DFT results

Compound & System & Functional & Remark & Energy of mixing from HfSn3Se8 and HfSn3S8 as such sheets [meV/atom] \\
\hline
HfSn$_{3}$Se$_{2}$S$_{6}$ & 2D sheet & DFT-PBE & doubtful: it includes the strain energy of another functional's geometry & 7.002 \\